DFT results

* Bi3As (space group R3m): r2SCAN+rVV10 vertical distance between the top and bottom atoms of a layer 5.51 Å, relaxation strain of the exfoliated layer -3.0 %, stacking period per layer in the parent crystal 7.75 Å, closest atomic contact between neighboring layers 3.55 Å
* orthorhombic FGeN (space group Cmc2_1): r2SCAN+rVV10 vertical distance between the top and bottom atoms of a layer 4.57 Å, stacking period per layer in the parent crystal 4.82 Å, closest atomic contact between neighboring layers 2.59 Å